{"formula": "Cd2ZnTe3", "sg": "I-4m2", "xc": "MACE-MPA-0 (machine-learned potential)", "mean atomic volume [A^3/atom]": 34}
{"formula": "Y₆ScGaN₈", "sg": "P2/m, no. 10", "xc": "PBEsol", "mean atomic volume [A^3/atom]": 13}